First-principles data

RPBE-D3(0) on r2SCAN+rVV10 geometries run on one He atom on free-standing graphene with a six-atom hole (one ring), in the van der Waals well finished: size of the largest atomic moment that opposes the main one (in its PAW sphere) = 0.52 μB, size of the largest atomic moment (in its PAW sphere) = 0.52 μB
HSE06-D3(BJ) on r2SCAN+rVV10 geometries run on one Ar atom on free-standing graphene with a six-atom hole (one ring), at the transition state for permeation finished: size of the largest atomic moment that opposes the main one (in its PAW sphere) = 0.59 μB, size of the largest atomic moment (in its PAW sphere) = 0.59 μB
RPBE-D3(0) on r2SCAN+rVV10 geometries run on free-standing graphene with a six-atom hole (one ring), in a periodic sheet of 66 atoms finished: size of the largest atomic moment that opposes the main one (in its PAW sphere) = 0.52 μB, size of the largest atomic moment (in its PAW sphere) = 0.52 μB